Simulation summary

According to r2SCAN meta-GGA, a film of a-Hf₀.₉Si₀.₁O₂ on InP (remark: a learned potential made the glass; this method failed its lab check) has a ρ (insulator) of 8.129 g/cc and an ion-clamped dielectric constant of the insulator of 3.819.

At the r²SCAN+rVV10 level, the cubic ScF₃(110)/orthorhombic Bi₂TeO₅(100) interface shows an interface separation energy of 1.00 J/m^2, a shortest nearest-neighbor distance across the interface of 2.15 Å and an interfacial dipole energy of 2.90 eV.

At the r²SCAN+rVV10 with HSE06 band edges level, a cubic CuCl(100)/monoclinic AlGa₃N₄(010) [wurtzite (11-20)] stack shows a valence-band offset (film minus the substrate) of 1.28 eV and a conduction-band offset (film minus the substrate) of -0.09 eV.

At the r²SCAN with HSE06 band edges level, Ti₂Cu₃ in contact with SiGe(110) (remark: this method failed its lab check) shows an E_c − E_F at the interface of 0.47 eV and an E_F − E_v at the interface of 0.56 eV.

According to r²SCAN+rVV10 with HSE06 band edges, the D022 NbGa₃(101)/cubic BaSe(100) interface (remark: this method failed a lab check: a barrier's change between two metals on one substrate) has an E_c − E_F at the interface of 0.70 eV and an E_F − E_v at the interface of 1.97 eV.

At the r²SCAN with hybrid band edges level, a film of a-Nb₂Ti₂O₉ on GaN (remark: a learned potential made the glass; this method failed a lab check: barrier for electrons) shows a conduction-edge offset (insulator relative to the semiconductor) of 0.596 eV.

At the r²SCAN+rVV10 with HSE06 band edges level, the tetragonal TaO₂(100)/cubic Lu₂O₃(110) interface (remark: this method failed a lab check: a barrier's change between two metals on one substrate) shows an E_c − E_F at the interface of 1.88 eV and an E_F − E_v at the interface of 3.83 eV.

At the r²SCAN+rVV10 with HSE06 band edges level, I-42d CdSnP2(110) on F-43m GaAs(110) (remark: not checked against measurements) shows a valence-band offset (film minus the substrate) of -0.35 eV and a conduction-band offset (film minus the substrate) of -0.46 eV.